First-principles data

compound  space group  theory  magnetic moment per atom [μB per atom]
Ba₇Cu₄HgIr₄O₂₄  P2, #3  r2SCAN+U  0.00